Computed values

formula  system  method  remark  position of the (+1/-1) defect level below the bottom of the conduction band (energetically most favourable site for each charge, hydride centres only at -1) [eV]  thermodynamic (+1/-1) level measured downwards from the conduction band minimum, with the site optimized separately for each charge state [eV]
H interstitial in low-density amorphous InGaZnO4 (5.24 g/cm³)  168-atom cell, configuration 5  HISS  a learned potential made the glass; not checked against measurements  -0.39  -0.06